Computed values

* an O vacancy with added Cl near the interface of amorphous Al2O3 on ZnO(11-20), 0.5 Å into the amorphous Al2O3 from interface 1: HISS (remark: one site in one model; shallow levels aren't counted) stable charge across the gap of ZnO 1 e